Calculated properties

Calculations on the initial uptake of MoOCl4 with no inhibitor on TiN(111), with a full layer of F in the places of the next N versus amorphous SiO2 with 4.1 OH per nm² (precursor at 10 Pa) with transition-state theory on rev-vdW-DF2//r2SCAN+rVV10 (no better than guessing on published processes) (remark: this method missed its lab check on sticking probabilities; first steps on ideal surfaces, not a film's selectivity; one patch of a glass that a learned potential made; the limits are for a further step that takes 1 s or no time; the slab has a lower form; this approach missed its lab check on selectivity) yield a lower limit of log10 of the uptake rate on F-covered TiN over that on SiO2 (550 °C) of -3.8 and a upper limit of log10 of the uptake rate on F-covered TiN over that on SiO2 (550 °C) of -1.8.